Q: What does r2SCAN give for Zr3IrCoNiAl3 (P-6) (+3.6% biaxial strain in the (0001) plane)?
A: The perpendicular strain ε⊥ along the (0001) normal is -5.407 %.

Task: estimate the GAM result for Ag3GaSr (I4mm).
Answer: ΔHf -0.02 eV atom⁻¹

Q: What does PBEsol give for AlVO4 (Cmcm) (remark: without LO-TO splitting)?
A: The highest-frequency Γ mode without LO–TO splitting is 950 cm⁻¹.

Q: What does PBEsol give for BrHOPb (P63mc)?
A: The bulk elastic modulus is 41 GPa.

Task: estimate the MS-PBEl result for ordered Al0.5In0.5CrO4 (P-3m1).
Answer: mh* (harmonic average over directions) 3.061 m0

Q: What does PBEsol give for Sc4Se3Sn (Cmmm)?
A: The average DOS within approximately ±0.2 eV of the Fermi level is 0.463 states/eV per atom.

Task: estimate the r2SCAN result for Cu2CaGeTe4 (I-4).
Answer: atomic volume 30.8 A^3/atom

Q: What does vdW-DF-cx give for CdCoF5 (Immm)?
A: The average DOS within approximately ±0.2 eV of the Fermi level is 0.751 states/eV per atom, the DOS spin polarization near EF is -74.34 % and the largest local magnetic moment (spin contribution) is 2.768 Bohr magnetons.

Q: What does PBEsol give for Fe4PdSc5 (P4/mmm)?
A: The ΔHf is -0.23 eV atom⁻¹.

Q: What does r2SCAN give for AgNi4Sn (F-43m) (remark: without LO-TO splitting)?
A: The highest-frequency Γ mode without LO–TO splitting is 350 cm⁻¹.

Q: What does rVV10 give for In3Te4 (R-3m) (+2.25% shear strain between [11-20] and [0001])?
A: The average DOS within approximately ±0.2 eV of the Fermi level is 0.267 states/eV per atom, the strain-induced change in total energy is 0.570 meV per atom and the shear stress component is 0.250 GPa.

Q: What does PBEsol give for ordered In0.2Al0.8As0.8Sb0.2 (I-4m2) (with the lattice vectors of GaAl4As4Sb)?
A: The elastic stiffness coefficient c13 is 62.41 GPa, the elastic stiffness coefficient c33 is 104.2 GPa, the elastic stiffness coefficient c44 is 43.81 GPa, the Poisson's ratio (Voigt–Reuss–Hill average) is 0.310, the polycrystalline longitudinal elastic wave velocity vl is 5.237 km/s and the isotropic aggregate VS is 2.747 km/s.